| Formula | Space group | System | Functional | Result | experiment |
|---|---|---|---|---|---|
| CoGa(BO3)2 | R-3 | temperature: 300, mass of: Ga, mass: 27.0 | Boltzmann equation in r2SCAN+U, with Ga's mass set to 27 | Tr(κph)/3 at room temperature from the phonon Boltzmann equation at the r2SCAN+U level, with one atomic species assigned a different mass 37.83 W m-1 K-1; phonon thermal conductivity κph in the best heat-conducting direction at room temperature with the mass of one atomic species altered (Boltzmann transport, r2SCAN with a Hubbard U correction) 40.40 W m-1 K-1; smallest principal value of the lattice thermal conductivity tensor at room temperature from the Boltzmann transport equation with r²SCAN+U and a modified mass for one element 32.69 W m-1 K-1; r²SCAN+U Boltzmann-transport phonon thermal conductivity anisotropy factor (maximum/minimum) at room temperature with one element's atomic mass altered 1.24; r2SCAN+U BTE mean phonon thermal conductivity κph at room temperature with no isotope disorder and the mass of one element substituted 38.34 W m-1 K-1; average phonon linewidth-to-frequency ratio at room temperature from the r2SCAN+U Boltzmann transport equation with the mass of one element modified 0.63 % | - |
| NaGaGeAs2 | R3m | - | r2SCAN+rVV10 | net magnetic moment μ 0.0 μB per atom | - |
| VCoAlB6 | Pbam | - | r2SCAN meta-GGA | crystallographic density Dx 4.61 g/cm^3; signed distance to the hull of all other phases (positive above) 164 meV atom⁻¹; E_coh 5.78 eV atom⁻¹; total density of states (TDOS) at EF 0.35 per eV per atom | - |
| SnGeSbP | P4mm | (0 0 1) face | r2SCAN+rVV10 | surface formation energy 0.7 J m-2 | - |
| aluminum nitride | P6_3mc | - | HSE06, on the structure from r2SCAN, of the electrons alone, at long wavelengths | birefringence Δn calculated with HSE06 0.150; HSE06 refractive index 1.863 | AlN (wurtzite, P63mc): refractive index 2.15 (300 K, infrared) |
| In4GaN5 | P2_1 | - | Meep, on r2SCAN with the gap of HSE06 | extinction ratio of the wire grid at 193 nm 43.6 dB | - |
| CsAl2TaO6 | I4_1/a | - | HSE06 hybrid DFT | enthalpy of formation -2.9 eV atom⁻¹ | - |
| Ta10Ga5GeC2 | Pmma | - | r2SCAN meta-GGA | volume per atom 15 A^3/atom | - |
| magnesium nitride | R3m | (11-20) face | r2SCAN meta-GGA | surface formation energy 1.5 J m-2 | - |
| Mn3Al5 | I4/mmm | - | phonons alone in PBEsol, with the spins held in order, at 300 K | phonon-limited electrical resistivity at room temperature 22.12 μΩ cm; phonon-limited electron MFP at room temperature 12.9 nm | - |
| Sr2AgSb | Fm-3m | - | r2SCAN+rVV10 | enthalpy of formation -0.8 eV atom⁻¹ | - |
| Sb2O(SO4)2 | C2/c | - | r2SCAN meta-GGA | crystallographic density Dx 4.18 g/cm^3; signed distance to the hull of all other phases (positive above) 21 meV atom⁻¹; E_coh 4.20 eV atom⁻¹ | - |